Calculated properties

[r2SCAN+rVV10] a free-standing (100) film of 8 cation layers cut from tetragonal (P42/nmc) Hf0.5Zr0.5O2, indexed on a 3.6 × 3.6 × 5.2 Å cell, Hf and Zr in alternate planes, in-plane lattice relaxed, with areas as cut, bare (remark: not checked against measurements; the film left that phase as it relaxed, and what it became depends on the search): mean bond length of surface oxygen with 3 cation neighbours = 2.13 Å, average q_Bader of surface O bound to 3 cations = -1.31 e
[r2SCAN+rVV10] a free-standing (111) film of 5 cation layers cut from cubic P-43m HfO2, at -6% biaxial strain, bare, held to its symmetry (remark: not checked against measurements; keeps its phase only while its symmetry is held): mean bond length of oxygen with 3 cation neighbours on the positively polarised face = 2.12 Å, avg. Bader charge of O (CN = 3, +P surface) = -1.32 e, mean bond length of oxygen with 4 cation neighbours on the positively polarised face = 2.15 Å, avg. Bader charge of O (CN = 4, +P surface) = -1.34 e
[r2SCAN+rVV10] free-standing ZrO₂ slab (parent phase: polar orthorhombic Pca21, orientation: (111), cation layers: 5), polar axis along c, 4 O per surface replaced by 2 F each, per 46 Å² cell (remark: not checked against measurements): mean bond length of oxygen with 3 cation neighbours on the positively polarised face = 2.13 Å, avg. Bader charge of O (CN = 3, +P surface) = -1.30 e, mean bond length of oxygen with 4 cation neighbours on the positively polarised face = 2.20 Å, avg. Bader charge of O (CN = 4, +P surface) = -1.34 e